Calculated properties

DFT (r2SCAN) run on monoclinic ZrHf2GeO8 (#12) finished: mean atomic volume = 12 Å³ per atom
CHGNet 0.3.0 (machine-learned potential) run on trigonal WNb6TaC4 (#156), (0001) in-plane biaxial strain of +1% finished: mean atomic volume = 14 Å³ per atom